Simulation summary

Nd2Bi (#139) was studied in r2SCAN+rVV10, where its mass density equals 8.69 g/cc, its energy above the lowest-energy combination of other phases equals -3 meV per atom and its total DOS at the Fermi energy equals 0.81 per eV per atom. ordered K0.5Na0.5AlBiSb3 (#31) was studied in r2SCAN+rVV10, where its magnetic moment equals 0.00 μB per atom. Within HSE06 hybrid DFT, ordered Ba0.5Ca0.5LaOF3 (#51) is found to have a theoretical VBM–CBM gap of 5.98 eV. Sc3ZrON3 (#221) was studied in DFT (PBEsol), where its K_0 equals 227 GPa. Within r2SCAN meta-GGA, Lu2Be2CoGaO8 (P21/c) is found to have a formation enthalpy of -2.82 eV per atom. Within DFT (PBEsol), AlSi2P (R3m) is found to have a cell volume per atom of 20.4 Å^3/atom. Within r2SCAN+U, NiCr2O7 (Pnma) (remark: the magnetic order is undecided) is found to have a maximum local magnetic moment of 1.68 Bohr magnetons, a saturation magnetisation μ_0M_s of 0.14 T and an energy change from FM to the most stable non-FM ordering of 0.0 meV per magnetic atom. Within r2SCAN meta-GGA, Tl3BiO3 (R3) is found to have a theoretical minimum direct band gap of 1.41 eV. Within r2SCAN+rVV10, Cs4Ag2Te3 (Pm) is found to have a cell volume per atom of 47.2 Å^3/atom. Within r2SCAN meta-GGA, Pb2SnO6 (#12) (temperature: 300) is found to have a r2SCAN-BTE phonon thermal conductivity at room temperature, maximised over all directions of 22.77 W/(m K), an isotopically pure average lattice thermal conductivity at room temperature (r2SCAN, BTE) of 13.12 W/(m K), a four-phonon scattering fraction for heat-carrying modes at room temperature from the Boltzmann transport equation with r2SCAN of 6.8 %, a phonon mean free path at 50% cumulative lattice thermal conductivity at room temperature (BTE, r2SCAN) of 57.6 nm, a lattice thermal conductivity along the a axis at room temperature from the Boltzmann transport equation with r2SCAN of 8.49 W/(m K) and a lattice thermal conductivity along the b axis at room temperature (BTE, r2SCAN) of 22.77 W/(m K). the Ta2NiAl3(02-21) surface (#166) (no spin) was studied in r2SCAN meta-GGA, where its work function φ equals 4.40 eV. Within r2SCAN meta-GGA, the CdAlSiAs3(22-1) surface (#9) (remark: may be polar) is found to have a surface energy σ of 0.78 J m⁻².